Calculated properties

NaMg2AlS4 (I-42m), neutral Mg-on-Na antisite, 64-atom cell, from the pure elements by BEEF-vdW (remark: doubtful: it includes the strain energy of another functional's geometry) -> ΔEf 1.90 eV
Ga4N2PAs (Cm), neutral N_P, 32-atom simulation cell, with respect to the elemental phases by r2SCAN+SOC (remark: doubtful: it includes the strain energy of another functional's geometry) -> ΔEf -0.04 eV